{"compound": "Pt2Bi3Sb", "space_group": "No. 148", "system": "(0001)-oriented surface, 11.9-Å-thick slab", "method": "GGA-PBEsol", "surface formation energy [J m-2]": 1.0}
{"compound": "AlNbO4", "space_group": "No. 36", "method": "HSE", "calculated electronic band gap [eV]": 4.6}